First-principles data

Sn-doped Ge (Fd-3m, 3.12 at.% substitutional Sn, 1.4×10²¹ cm⁻³), neutral dopants in a periodic supercell, undoped r2SCAN lattice parameters, without SOC, CBM taken at L
functional: r2SCAN meta-GGA
remark: not checked against measurements
band velocity relative to the undoped band's (corrected for the array's band folding, conduction band, at the level that one electron per dopant would reach): 1
spectral weight kept by the unfolded band (conduction band, at the level that one electron per dopant would reach): 98 %
share of the band on Sn (conduction band, at the level that one electron per dopant would reach): 2.8 %
share of the band on the replaced atom before doping (conduction band, at the level that one electron per dopant would reach): 3.1 %

Al₃O₃N in non-crystalline form, reaction Al-O + H2O → Al-OH + H-O of one molecule with one Al-O bond, at one 1.79 Å bond picked as typical, with the attacked Al bonded to 2 O and 2 N, and the leaving O to 3 Al at angles of 89° and 131° to the bond, at the transition state
functional: r2SCAN+rVV10
remark: a learned potential made the glass; the attacked bond doesn't fully break
Bader charge of the attacked Al: 2.46 e
Bader charge of the leaving O: -1.61 e
Bader charge of the molecule's O: -1.43 e
Bader charge of the transferred H: 0.63 e

amorphous 5:1:3 indium-gallium-zinc oxide, O atom (neighbours Ga at 1.87 Å (which has 5 O), In at 2.06 Å (5 O), In at 2.12 Å (5 O); 2.68 Å from the defect) at an O vacancy holding two H (charge 0; as two H on metals; the missing O was bonded to 3 In and 1 Zn; nearest metals In at 1.9 Å, In at 2.5 Å, In at 2.5 Å, Zn at 2.6 Å and In at 3.6 Å)
functional: r2SCAN meta-GGA
remark: such values missed their lab check; a learned potential made the glass
quadrupole coupling C_Q of ¹⁷O: -4.71 MHz
field-gradient asymmetry η: 0.75

gas-phase dissociative electron attachment e⁻ + IrCp(CO)(PF3) → Ir(CO)(PF3) + Cp⁻
functional: ωB97M-V//ωB97X-D3(BJ)
remark: not checked against measurements
thermochemical threshold energy at 0 K: 2.46 eV

the reaction TiCl2* + H* → TiCl* + HCl* on Si-terminated C54-TiSi2(111)
functional: harmonic transition-state theory on rev-vdW-DF2
remark: this method missed its lab check on barriers
log10 of the forward rate constant in s⁻¹ (200 °C, per site at unit coverages): -1.6
log10 of the forward rate constant in s⁻¹ (300 °C, per site at unit coverages): 1.0
log10 of the forward rate constant in s⁻¹ (400 °C, per site at unit coverages): 2.9
log10 of the backward rate constant in s⁻¹ (300 °C, per site at unit coverages): 10.4

4H-silicon carbide [P6₃mc, hexagonal], complex of N at the C position and interstitial O, 4H polytype, charge -1, Cs symmetry, local vibrational mode: the 2nd highest of 2 found about its light atoms, mostly of atoms other than the defect's O and N, in a phonon gap
functional: HSE06 at r2SCAN's lattice
remark: its lab check passed, but had no case like this; further local modes may be missing
harmonic wavenumber: 668 cm-1

gas-phase dissociation Mg(vinyl)Cl → MgCl + C2H3
functional: B2GP-PLYP-D3(BJ)//ωB97X-D3(BJ)
remark: not checked against measurements
bond dissociation energy at 0 K: 3.00 eV

initially bare W(110), after adsorbing 7.1 O per nm², removal of one surface atom as W(g), 0.85 nm² cell
functional: r2SCAN+rVV10
remark: not checked against measurements; an upper bound
removal energy (at the easiest site found, with any ligands taken from the surface): 9.78 eV

gaseous NiOI, name: iodooxonickel
functional: CCSD(T)//ωB97X-D3(BJ)
remark: not checked against measurements; includes a large, rough spin-orbit shift
vertical ionization energy: 9.60 eV

gas-phase reaction CoCp2 + Si(OH)(NH2)3 → Co(OSi(NH2)3)Cp + CpH, second reactant: a molecular model of a silanol on nitride; surface modeled: silicon nitride
functional: r2SCAN-D4//ωB97X-D3(BJ)
remark: not checked against measurements; the saddle lies below the separated products; another of the model's groups binds in the highest saddle, which may lie too low; part of the path wasn't followed, so the barrier may be higher
activation enthalpy at 298 K (from separated reactants, doublet path): 75.9 kJ/mol

amorphous InGaZnO₄ quenched at 270 K/ps, O atom (bonded to 3 In and 1 Ga; 3.22 Å from the defect) at interstitial H (charge +1; as a hydroxyl; nearest metals In at 2.7 Å, Zn at 2.8 Å, In at 2.8 Å, In at 3.1 Å and In at 3.1 Å)
functional: r2SCAN meta-GGA
remark: not checked against measurements; a learned potential made the glass; includes a lasting rearrangement of the glass; without the cell's charged background, about 0.2 eV higher per unit of positive charge; with the core hole its sign may differ
initial-state O 1s binding-energy shift (relative to its element's mean in the defect-free film): 0.81 eV
initial-state O 1s binding-energy shift (relative to the same atom without the defect): -0.19 eV

clean (1̄11)-oriented monoclinic ZrO₂ surface, C atom (bonded to 3 H and Si; one of 2 alike) of intact adsorbed SiMe2(NMe2)2, surface coverage 0.75 nm⁻²
functional: PBEsol ΔSCF on r2SCAN+rVV10 geometries
remark: not checked against measurements
core-level C 1s binding-energy shift (relative to C bonded to 3 H and Si in gaseous SiMe2(NMe2)2): -0.03 eV

bare CoSi2(111), ending in a Si-Co-Si trilayer, surface Si atom (bonded to 3 Co, and to N of the adsorbate; level with the adsorbate-free surface's top heavy atom) beside intact adsorbed NMe3, coverage 0.91 per nm²
functional: r2SCAN on r2SCAN+rVV10 geometries
Bader charge of Si (ground state): 0.83 e
Bader charge of Si (with the core hole, counting its charge): -0.02 e

thermal ALD of CuAl2 on Al-terminated θ-CuAl2(001) from Cu(P(CH3)3)(acac), then AlH3(N(CH3)3), doses: 10 Pa for 2 s then 100 Pa for 10 s, with 5 s purges, acac: acetylacetonate
functional: a mean-field microkinetic model on optB88-vdW//rev-vdW-DF2 (worse than guessing on published processes)
remark: this model missed its lab check; the precursor already loosens a ligand as it lands; the model has no sink for the precursor's carbon, so any that stays limits growth; saturation is unsure, as dense layers rebuild the surface; the cycles deposit an excess of the co-reactant's metal, with solid Al2O3 favoured; the co-reactant alone keeps depositing its own metal
net Al growth per cycle (100 °C): 890 atoms/nm²
net Cu growth per cycle (100 °C): 0.0057 atoms/nm²
net Al growth per cycle (200 °C): 150000 atoms/nm²
net Cu growth per cycle (200 °C): 0.027 atoms/nm²
net Al growth per cycle (300 °C): 1.3e+06 atoms/nm²
net Cu growth per cycle (300 °C): 0.00 atoms/nm²

isolated Li⁰–Ga⁰ atom pair, most stable electronic state found, plus sign indicates excess positive charge on the Ga side
functional: scalar-relativistic r2SCAN
dipole moment (2.2 Å apart): -3.94 D

a regular Hf-O bond near the interface of amorphous HfO2 on amorphous InGa3Zn2O8, 3.0 Å into the amorphous HfO2 from interface 1, total charge 0, reaction: Hf-O + H2O → Hf-OH + H-O
functional: r2SCAN meta-GGA
remark: one path at one site in one model; a route with other bond changes is lower; may include a change elsewhere in the stack; not checked against measurements
energy of the transition state relative to the neutral site alone and H2O in the gas: 1.17 eV

perovskite KTaO3, (001) film at +2% biaxial strain, space group Amm2, pseudocubic axes a ≤ b
functional: DFT (PBEsol)
remark: the same calculation in r2SCAN+rVV10 missed its lab check; the cell is polar, so this may be a frozen ferroelectric's response; r2SCAN+rVV10 missed a lab check of how strain shifts anatase's soft mode; the soft mode is very sensitive to the pseudopotentials
soft-mode frequency along a: 191 cm-1
soft-mode frequency along b: 191 cm-1
soft-mode frequency along c: 159 cm-1
soft-mode share of the ionic permittivity along a: 0.52
soft-mode share of the ionic permittivity along b: 0.52
soft-mode share of the ionic permittivity along c: 0.14

gas-phase dissociation TiCpH2⁺ (rearranged) → TiH2 + Cp⁺
functional: ωB97M-V//ωB97X-D3(BJ)
remark: not checked against measurements; unsure, as CCSD(T) disagrees
dissociation energy at 0 K: 6.00 eV

NaTl [Cmcm], r2SCAN structure, axes c < b < a
functional: DFT (PBEsol)
ballistic conductance per area (across the (111) plane): 0.472 ×10¹⁵ S/m²

dissociative electron capture by gaseous BH₃(AsH₃) to give BH₂(AsH₃) + H⁻
functional: B2GP-PLYP-D3(BJ)//ωB97X-D3(BJ)
remark: not checked against measurements
thermochemical threshold energy at 0 K: 3.48 eV

Ru(0001), with a full layer of H in fcc hollows, C atom (in C9H24NO3Si, which has no bond to the surface; bonded to 2 H, O and C; 4.1 Å above the adsorbate-free surface's top heavy atom; one of 2 alike) of reacted (3-aminopropyl)triethoxysilane (turned into C9H24NO3Si (with H from the slab, with no bond to the surface)), coverage 0.63 per nm²
functional: RPBE ΔSCF on r2SCAN+rVV10 geometries
remark: not checked against measurements; other products may be lower; the hole is probably overscreened in this small cell
core-level C 1s binding-energy shift (relative to C bonded to 2 H, O and C in gaseous APTES, after adding the adsorbate-free surface's work function): 0.39 eV

gas-phase ion-pair formation e⁻ + NEt3 → NEt2⁺ (rearranged) + C2H5⁻ + e⁻, parent molecule: triethylamine
functional: B2GP-PLYP-D3(BJ)//ωB97X-D3(BJ)
remark: not checked against measurements
thermochemical threshold energy at 0 K: 8.46 eV

reaction [Au(H₂O)₂]⁺ + C₃H₄N₂ ⇌ [Au(C₃H₄N₂)(H₂O)]⁺ + H₂O in aqueous solution, ligand, in any protonation state: pyrazole
functional: PBE0-D3(BJ)/SMD//B3LYP-D4 with 12 explicit outer waters
remark: the same calculation in ωB97M-V/SMD missed its lab check; the method's mean absolute error on like measurements is 2.2 log units
log10 of the binding constant at 25 °C: 10.1

tetragonal (P42/nmc) HfO2 with In on 12.5% of the cation sites and Ta on 12.5% of the cation sites, stress-free, one quasi-random Hf24In4Ta4O64 cell
functional: r2SCAN+rVV10
remark: not checked against measurements; the tetragonal cell is distorted, and is tetragonal only on average
shortest edge of the pseudocubic cell: 5.056 Å
middle edge of the pseudocubic cell: 5.058 Å
longest edge of the pseudocubic cell: 5.231 Å